Simulation summary

Task: estimate the r2SCAN ΔSCF on r2SCAN+rVV10 geometries result for a surface Hf atom (bonded to 5 O and N, and to Cl of the adsorbate; 1.2 Å below the adsorbate-free surface's top heavy atom) beside intact adsorbed MoO2Cl2 on HfO2(001) (monoclinic, aminated, 3.8 bridging NH2 + 3.8 bridging OH per nm²) (adsorbate coverage of 0.95 per nm²) (remark: its lab check passed, but had no case like this; the surface is metastable, as it has a lower form; less sure for a transition metal in a compound).
Answer: core-level Hf 4f7/2 binding-energy shift (relative to the substrate's own line) 0.04 eV, initial-state part of the Hf 4f7/2 shift (relative to the substrate's own line) -0.01 eV and final-state (screening) part of the Hf 4f7/2 shift (relative to the substrate's own line) 0.05 eV